Simulation summary

| Formula | Symmetry | Case | Theory | Remark | Result |
|---|---|---|---|---|---|
| Ca2Mn3FeC4 | No. 5 | - | r²SCAN | doubtful: it includes the strain energy of another functional's geometry | formation enthalpy -0.1 eV per atom |
| MgIrP | P21/c | Rh substituting for Ir, 1 in 8 | r²SCAN+rVV10 | - | substitutional energy -0.3 eV |
| Ti3Ag2Al | No. 123 | - | GAM | - | density of states within about 0.4 eV of the Fermi energy 1.139 states/eV per atom; spin polarization near EF 1.20 %; max. atomic spin moment ms 0.521 μB |
| CaLaGeSn | No. 5 | - | r²SCAN+D3(BJ) | - | density of states within about 0.4 eV of the Fermi energy 0.558 states/eV per atom |
| Ag2HgGeS3Se | No. 8 | In_Hg, 1 in 4 | PET-MAD-S 1.6 (machine-learned potential) | - | substitutional energy -0.8 eV |
| Hf2MoO6 | No. 12 | vanadium-for-Hf substitution, 12.5% V | EV93 | doubtful | total spin magnetic moment of the cell 5 μB; max. atomic spin moment ms 1.720 μB |
| GaAl3N2SbAs | No. 8 | - | r²SCAN | doubtful: it includes the strain energy of another functional's geometry | enthalpy of mixing ΔH_mix from the Cmm2 end members GaAl3N2Sb2 and GaAl3N2As2 39.16 meV atom⁻¹ |
| Ta3Mo2Fe(101) surface | No. 123 | 9.0 Å film | PBEsol | - | vacuum work function 3.7 eV |